DFT results

We ran DFT (PBEsol) on tetragonal LaNaOSe [P4/nmm, tetragonal] (remark: without LO-TO splitting) and found that its highest-frequency Γ mode without LO–TO splitting is 452 cm^-1. We ran DFT (LDA) on Ca3BPO3 [P63/mmc] and found that its volume is 16 Å^3/atom. When TaWN2 [P-6] is calculated with r2SCAN+SOC, the formation energy is -0.8 eV atom⁻¹. We ran PET-OMat-S (machine-learned potential) on orthorhombic PtAg2Cu [Cmmm, orthorhombic] and found that its volume is 16 Å^3/atom.